ωB97M-V//r2SCAN+rVV10 gives AlEt3 adsorbed on α-cristobalite SiO2(101) with 4.9 Si-CH3 per nm² (coverage 0.61 per nm², intact) (remark: not checked against measurements; counts from the monomer, though the vapour can be largely dimers) an adsorption energy (negative if bound) of -0.66 eV.